First-principles data

According to r2SCAN meta-GGA, orthorhombic In3AsP2 in Imm2 has a bulk modulus of 65 GPa.